Task: estimate the r²SCAN result for Na2Pd(SeO4)2 (space group P-1, no. 2).
Answer: electron mass (at 14° from a) 3.4 m_e and electron mass (at 17° from the normal to the ac plane) 11 m_e

Task: estimate the r²SCAN result for the V-Mn-Pd compound V3MnPd12 (space group P4/mmm, no. 123).
Answer: field gradient Vzz (Mn) 0.69 ×10²¹ V/m², field gradient's asymmetry (Mn) 0.00, quadrupole coupling size (Mn) 5.50 MHz and highest NQR line (Mn) 1.65 MHz